1. Ga5Co4Rh (110) surface in P4/mmm, film thickness 6.1 Å: HISS (remark: doubtful) spin polarization near the Fermi level 7.49 %
2. Sn2GaLa6 in P-62m: PET-OMAD-S (machine-learned potential) average volume per atom 30.9 A^3/atom
3. Au2SbTe (11-20) surface in R-3m, film thickness 4.0 Å: DFT (r2SCAN) calculated energy gap 0.00 eV
4. SnAu2Ba2As in P-6m2: r²SCAN+SOC (remark: doubtful) density of states N(E) averaged over approximately EF ± 0.4 eV 0.431 states/eV per atom
5. MAX-phase GaMo2C, Ga-site Cu, 1/8 substitution: PET-OMat-S (machine-learned potential) substitution energy E_sub 0.93 eV
6. Rh2O3(II)-type Fe2O3 (100) surface, film thickness 13.8 Å: DFT (r2SCAN) vacuum work function 5.01 eV [experimental value: Fe2O3 (R-3c): work function 3.82 eV (Richardson constant A = 1.16e-2 A/cm2/K2, thermionic emission)]
7. AlGa4PSb4 (11-20) surface in R3m, film thickness 4.2 Å: PET-OMAD-S (machine-learned potential) E_surf 0.46 J m⁻²
8. TaCsAs2O8 in C2/m: DFT (PBEsol) ε∞ (isotropic average) 3.210, zero-frequency electronic refractive index (directional average) 1.792
9. Tl2PdBr2Cl4 (100) surface in I4/mmm, film thickness 13.9 Å: vdW-DF-C09 VBM depth below vacuum 6.89 eV
10. PtRh9Ir2 in P4/mmm, Pt-site Pd, 1/4 substitution: DFT (r2SCAN) a 3.816 Å, lattice parameter c 11.47 Å, average distance from the impurity site to the 12 nearest atoms 2.720 Å, per-atom volume change ΔV/V0 -0.066 %
11. GeBi2Te4 in R-3m, Te-site S (3-fold site), 1/16 substitution: DFT (LDA) (remark: doubtful: it includes the strain energy of another functional's geometry) substitution energy E_sub -0.26 eV
12. Cd2SeTe in I-42d: TASK calculated energy gap 1.85 eV
13. Rh5Cr (10-10) surface in P-62m, film thickness 16.0 Å: vdW-DF3-opt2 (remark: doubtful: it includes the strain energy of another functional's geometry) E_surf 3.06 J m⁻²
14. CoFe2B2 (101) surface in P4/mbm, film thickness 3.8 Å: PBEsol+DMFT maximum long-time d-shell magnetic moment in the paramagnetic phase 2.024 μ_B, max. instantaneous d moment 2.444 μ_B
15. akimotoite (MgSiO3) in R-3, Au substituting for Si, 12.5% Au: hybrid DFT (HSE06) calculated widest DOS gap near the Fermi level EF 2.912 eV, calculated energy gap between occupied and unoccupied states 2.223 eV, net spin magnetisation per cell 1 μ_B, largest single-site spin moment (m_max) 0.390 μ_B [experimental value: undoped MgSiO3 (enstatite, Pbca): band gap 8.8 eV (300 K, normal-incidence specular reflectance)]
16. Ba3Ir4Ge16 in Fmmm, neutral Ge vacancy (site 1 of 4), 46-atom cell, from the pure elements: r²SCAN+D3(BJ) (remark: doubtful: it includes the strain energy of another functional's geometry) ΔEf 0.77 eV
17. MoPt3 in Pmmm, (110) surface, 4.5 Å film: hybrid DFT (HSE06) vacuum work function 5.39 eV
18. Mo2Nb2O11 in R-3m, Mo-site vanadium, 1/4 substitution: optB88-vdW net spin magnetisation per cell 0.992 μ_B, largest single-site spin moment (m_max) 0.154 μ_B
19. Pd2AsTe (11-20) surface in P-6m2, film thickness 9.9 Å: WC (remark: doubtful) density of states N(E) averaged over approximately EF ± 0.2 eV 0.519 states/eV per atom
20. Rh6Mn2B in Fm-3m, neutral H at an interstitial site, 36 atoms per supercell, pure elements as reference: SevenNet-l3i5 (machine-learned potential) ΔEf 0.02 eV
21. γ-TeO2 (100) surface in P212121, film thickness 4.3 Å: hybrid DFT (HSE06) calculated energy gap 4.84 eV [experimental value: bulk TeO2 (amorphous): optical gap 3.44 eV]
22. Ga3P2As in Cc: DFT (r2SCAN) calculated widest DOS gap near the Fermi level EF 1.760 eV, calculated energy gap between occupied and unoccupied states 1.760 eV
23. Ta2CN (110) surface in Cmc21, film thickness 4.1 Å: mBEEF calculated energy gap 0.00 eV
24. Ti6RuCu5 in Cmm2, (010) surface, 19.6 Å film: DFT (LDA) density of states N(E) averaged over approximately EF ± 0.2 eV 0.805 states/eV per atom